DFT results

According to r²SCAN, orthorhombic AgSO₄ (Ibam) has a calculated band gap of 0.57 eV.
At the r²SCAN level, Nb4Pd5Sn5 (I-4) shows a formation energy of -0.30 eV/atom.
At the r²SCAN+rVV10 level, monoclinic NaB₃O₅ (P2₁) shows a bulk modulus of 81 GPa.
At the HSE06 level, tetragonal Li₂CsAsS₄ (I4̄2m) shows a calculated band gap of 2.97 eV.
When ZrO2 (P21/c) is measured, the density is 5.65 g/cm³ (monoclinic) and the cohesive energy is 7.562 eV per atom (monoclinic, 0 K). According to PBE, monoclinic ZrO₂ has a density of 5.67 g/cm³, an energy above competing phases of -325 meV/atom and a cohesive energy of 7.57 eV/atom.
According to r²SCAN, Y3MnNi8 (R-3m) has a formation energy of -0.31 eV/atom.
At the r²SCAN+rVV10 level, monoclinic ordered Zr₀.₅Ti₀.₅NCl (P2₁/m) (NSP calculation) shows a calculated least direct gap of 1.47 eV.
According to r²SCAN+rVV10, trigonal V₃TeBr₇ (P3m1) has a formation energy of -1.05 eV/atom.